Simulation summary

Within r²SCAN+rVV10, Mo₃Ge(111) (Pm3̄n)/Ru(0001) (P6₃/mmc) is found to have a work of separation (WoS) of 5.03 J/m², a minimum atom–atom distance between film and substrate of 2.50 Å and a contact potential difference Φ(film) − Φ(substrate) of -1.10 eV.

Within r²SCAN+rVV10, BaTiO₃(110) (P4mm)/Cu₂SiSe₃(010) (Cc) is found to have a work of separation (WoS) of 1.41 J/m², a minimum atom–atom distance between film and substrate of 1.65 Å and a dipole potential step across the interface of -1.21 eV.

Within r²SCAN+rVV10, LiC(101) (Immm)/GaN(101̄0) (P6₃mc) is found to have a work of separation (WoS) of 0.981 J/m², a minimum atom–atom distance between film and substrate of 1.95 Å and a dipole potential step across the interface of -1.09 eV.

Cu(110) (Fm3̄m)/LaAlO₃(101̄4) (R3̄c), lattice match 2 was studied in r²SCAN+rVV10 (remark: this method failed a lab check: work of separation), where its work of separation (WoS) equals 1.09 J/m².

Within r²SCAN+rVV10, As(0001) (R3̄m)/MgGeP₂(101) (I4̄2d), lattice match 2 (remark: this method failed a lab check: work of separation) is found to have a work of separation (WoS) of 0.510 J/m².

P4/nmm SmSF(001) on F-43m AlP(100) was studied in r²SCAN+rVV10, where its work of separation (WoS) equals 1.29 J/m², its minimum atom–atom distance between film and substrate equals 2.47 Å and its dipole potential step across the interface equals -0.552 eV.

HfO₂(001) (P4₂/nmc)/BaTiO₃(100) (Amm2) was studied in r²SCAN+rVV10, where its work of separation (WoS) equals 1.65 J/m², its minimum atom–atom distance between film and substrate equals 1.92 Å and its dipole potential step across the interface equals 0.704 eV.

Within r²SCAN+rVV10, Y₃TaO₇(110) (C222₁)/YVO₄(100) (I4₁/amd) is found to have a work of separation (WoS) of 1.47 J/m², a minimum atom–atom distance between film and substrate of 2.27 Å and a dipole potential step across the interface of -0.753 eV.

SrIn₂P₂(0001) (P6₃/mmc)/HfZrO₄(001) (P2₁) [ferroelectric hafnia (100)] was studied in r²SCAN+rVV10, where its work of separation (WoS) equals 1.01 J/m², its minimum atom–atom distance between film and substrate equals 2.19 Å and its dipole potential step across the interface equals -0.306 eV.

ZnCr₂O₄(111) (Fd3̄m)/MoTe₂(0001) (P6₃/mmc) was studied in r²SCAN+rVV10, where its work of separation (WoS) equals 0.299 J/m², its minimum atom–atom distance between film and substrate equals 2.74 Å and its dipole potential step across the interface equals 0.261 eV.

Within r²SCAN+rVV10, CrO₂(110) (P4₂/mnm)/CaSe(100) (Fm3̄m), lattice match 2 (remark: this method failed a lab check: work of separation) is found to have a work of separation (WoS) of 0.793 J/m².

Within r²SCAN+rVV10, Ti₅Si₃(101̄0) (P6₃/mcm)/PdGa(100) (P2₁3) is found to have a work of separation (WoS) of 3.63 J/m², a minimum atom–atom distance between film and substrate of 2.42 Å and a contact potential difference Φ(film) − Φ(substrate) of -0.522 eV.

Within r²SCAN+rVV10, Ca₄As₂O(001) (I4/mmm)/SnO₂(110) (P4₂/mnm), lattice match 2 is found to have a work of separation (WoS) of 1.20 J/m², a minimum atom–atom distance between film and substrate of 2.24 Å and a dipole potential step across the interface of -2.10 eV.

Within r²SCAN+rVV10, P4/nmm WO3(001) on P-1 HfZrO4(001) [baddeleyite (001)] is found to have a work of separation (WoS) of 1.08 J/m², a minimum atom–atom distance between film and substrate of 2.09 Å and a dipole potential step across the interface of -0.392 eV.

Cu₃Sn(001) (Pmmn)/BaWO₄(001) (I4₁/a) was studied in r²SCAN+rVV10 (remark: this method failed a lab check: work of separation), where its work of separation (WoS) equals 0.413 J/m².

Within r²SCAN+rVV10, TiB₂(0001) (P6/mmm)/Cu(111) (Fm3̄m), lattice match 3 is found to have a work of separation (WoS) of 4.34 J/m², a minimum atom–atom distance between film and substrate of 2.42 Å and a contact potential difference Φ(film) − Φ(substrate) of -0.0583 eV.

CoAl₂O₄(100) (Fd3̄m)/Sr₃Ti₂O₇(001) (I4/mmm) was studied in r²SCAN+rVV10, where its work of separation (WoS) equals 1.77 J/m², its minimum atom–atom distance between film and substrate equals 1.79 Å and its dipole potential step across the interface equals 3.48 eV.

Within r²SCAN+rVV10, LiCoO₂(101̄4) (R3̄m)/LiF(100) (Fm3̄m) is found to have a work of separation (WoS) of 1.57 J/m², a minimum atom–atom distance between film and substrate of 1.96 Å and a dipole potential step across the interface of 0.901 eV.

TiSi(210) (Pnma)/FeNi(001) (P4/mmm), lattice match 2 was studied in r²SCAN+rVV10, where its work of separation (WoS) equals 4.47 J/m², its minimum atom–atom distance between film and substrate equals 2.28 Å and its contact potential difference Φ(film) − Φ(substrate) equals -0.0449 eV.

Within r²SCAN+rVV10, Ag(100) (Fm3̄m)/Cu₂GeTe₃(010) (Imm2) is found to have a work of separation (WoS) of 0.996 J/m², a minimum atom–atom distance between film and substrate of 2.65 Å and a contact potential difference Φ(film) − Φ(substrate) of -0.328 eV.

Within r²SCAN+rVV10, TmAu(110) (Pm3̄m)/W(110) (Im3̄m), lattice match 3 is found to have a work of separation (WoS) of 3.41 J/m², a minimum atom–atom distance between film and substrate of 2.66 Å and a contact potential difference Φ(film) − Φ(substrate) of -1.47 eV.

Within r²SCAN+rVV10, R-3m RbLaO2(10-14) on Fm-3m CaF2(110), fit 3 is found to have a work of separation (WoS) of 0.980 J/m², a minimum atom–atom distance between film and substrate of 2.26 Å and a dipole potential step across the interface of -0.604 eV.

Within r²SCAN+rVV10, InS(101) (Pnnm)/6H SiC(0001)B is found to have a work of separation (WoS) of 2.20 J/m², a minimum atom–atom distance between film and substrate of 1.85 Å and a dipole potential step across the interface of -0.920 eV.

Within r²SCAN+rVV10, Ca(111) (Fm3̄m)/Nb₅Si₃(110) (I4/mcm) is found to have a work of separation (WoS) of 2.30 J/m², a minimum atom–atom distance between film and substrate of 2.80 Å and a contact potential difference Φ(film) − Φ(substrate) of -1.76 eV.